Calculated properties

CCSD(T)//ωB97X-D3(BJ) run on gas-phase dissociative ionization e⁻ + TiF4(NCMe) → TiF3(NCMe)⁺ + F + 2 e⁻, NCMe: acetonitrile (remark: not checked against measurements; some of this molecule's thresholds have a large triples correction) finished: reaction threshold energy from thermochemistry at 0 K = 12.31 eV